Calculated properties

## stannite-type CuZn2InSe4, 0.5 GPa
PET-MAD-S 1.6+D3(BJ) (machine-learned potential) results
minimum optical phonon frequency ω_min at the Γ point (imaginary modes negative): 61.58 cm^-1

## SiGe (space group R3m), +1% biaxial strain parallel to (0001)
Tersoff (force field) results
minimum optical phonon frequency ω_min at the Γ point (imaginary modes negative): 170.1 cm^-1

## zincblende CdTe, -0.75% biaxial strain parallel to (001)
PBEsol results
minimum optical phonon frequency ω_min at the Γ point (imaginary modes negative): 143.6 cm^-1

## Al2SeS (space group P-6m2)
PBE+D3(BJ) results
minimum optical phonon frequency ω_min at the Γ point (imaginary modes negative): 25.90 cm^-1

## TaNbS5 (space group Amm2)
SevenNet-l3i5 (machine-learned potential) results
remark: doubtful: it relaxed to a cell whose proportions differ from the given one's by over 8%
minimum optical phonon frequency ω_min at the Γ point (imaginary modes negative): -128.2 cm^-1

## ScGaAlN3 (space group Imm2)
PET-MAD-S 1.6 (machine-learned potential) results
minimum optical phonon frequency ω_min at the Γ point (imaginary modes negative): 152.9 cm^-1

## MnNiF4 (space group Cmmm)
PET-OMat-S (machine-learned potential) results
minimum optical phonon frequency ω_min at the Γ point (imaginary modes negative): 60.49 cm^-1

## Hf2CrN3 (space group P-3m1)
SevenNet-l3i5 (machine-learned potential) results
minimum optical phonon frequency ω_min at the Γ point (imaginary modes negative): 66.17 cm^-1

## Ge7Sn (space group P3m1), -1.5% biaxial strain in the (0001) plane
SevenNet-l3i5 (machine-learned potential) results
minimum optical phonon frequency ω_min at the Γ point (imaginary modes negative): 36.92 cm^-1

## ScAlO3 (space group C2/m)
SevenNet-0+D3(BJ) (machine-learned potential) results
minimum optical phonon frequency ω_min at the Γ point (imaginary modes negative): 99.64 cm^-1

## Hf2ZrMoN4 (space group P3m1)
PET-OMAD-S (machine-learned potential) results
minimum optical phonon frequency ω_min at the Γ point (imaginary modes negative): 79.69 cm^-1

## Ca4PBiO (space group I4mm)
MACE-MPA-0 (machine-learned potential) results
minimum optical phonon frequency ω_min at the Γ point (imaginary modes negative): 67.62 cm^-1

## HfTeF2 (space group P4/mmm), +2% biaxial strain parallel to (001)
RPBE results
minimum optical phonon frequency ω_min at the Γ point (imaginary modes negative): -112.2 cm^-1

## Cd2ZnS2Se (space group I-4m2), +0.5% biaxial strain in the (001) plane
PET-OMat-S (machine-learned potential) results
minimum optical phonon frequency ω_min at the Γ point (imaginary modes negative): 45.33 cm^-1

## Nb3W2Si3 (space group P63/mcm)
MACE-MPA-0 (machine-learned potential) results
minimum optical phonon frequency ω_min at the Γ point (imaginary modes negative): 70.55 cm^-1

## MgZn2SeTe2 (space group Cm)
PBEsol results
minimum optical phonon frequency ω_min at the Γ point (imaginary modes negative): 32.64 cm^-1